Formula  Case  Method  Remark  Result
reaction Mo((CH3)3CN)* → Mo* + (CH3)3CN* on Mo/Si-terminated tetragonal MoSi2(110)  -  RPBE//rev-vdW-DF2  the saddle is mainly another motion than the bond's breaking  activation barrier from the adsorbed reactant 0.59 eV
gas-phase negative ion formation via e⁻ + SiBrI₃ → SiBrI₂ + I⁻  -  ωB97M-V//ωB97X-D3(BJ)  not checked against measurements  thermochemical threshold energy at 0 K -0.10 eV
Hf₀.₅Zr₀.₅O₂:Ti (Pca2₁, Ti on 12.5% of cation sites)  cell and ions relaxed to zero stress, single Hf₁₄Zr₁₄Ti₄O₆₄ SQS cell, single-domain state, 1 along the long axis, 3 along P measured from the fluorite phase  r2SCAN+rVV10  not checked against measurements  piezoelectric constant e31 -3.48 C/m²; piezoelectric constant e32 -2.54 C/m²; piezoelectric constant e15 -0.53 C/m²; piezoelectric constant e24 0.70 C/m²
rock-salt MgO with 4 Be for Mg in 16 formula units  one quasi-random cell, (111) film at -2% biaxial strain, space group P1, pseudocubic axes a ≤ b ≤ c, single domain at 0 K and fixed strain  LDA  the same calculation in r2SCAN+rVV10 missed its lab check; for one orientation of the dopants; r2SCAN+rVV10 misses the rise in permittivity seen in real (Be,Mg)O films  lowest principal static permittivity 8.67; middle principal static permittivity 10.0; highest principal static permittivity 10.8